Simulation summary

FeSi3 (#11) by r²SCAN => incompressibility 155 GPa
Y4ZnTe3 (#221) by r²SCAN+rVV10 => incompressibility 65 GPa